First-principles data

1. trigonal In2NP (P3m1), under uniaxial strain of +1.6% in the [1-100] direction, other dimensions fixed: MACE-MPA-0 (machine-learned potential) energy relative to the unstrained cell 2.052 meV/atom, uniaxial stress, positive in tension 1.973 GPa
2. cubic ordered Sn0.75Si0.25C (P-43m), ε_biax = -2.4% in the (001) plane: PET-OMat-S (machine-learned potential) energy relative to the unstrained cell 14.17 meV/atom, mean in-plane stress, positive in tension -6.633 GPa